Calculated properties

Crystal  Space group  Functional  Ir 5d orbital occupancy per atom  Occupied Ir 5d band center relative to the Fermi level [eV]  Sn 5s orbital occupancy per atom  Occupied Sn 5s band center relative to the Fermi level [eV]  Sn 5p orbital occupancy per atom  Occupied Sn 5p band center relative to the Fermi level [eV]
Ir4SnBi12  Im-3  r2SCAN+rVV10  8.2  -2.83  1.9  -6.82  2.1  -2.70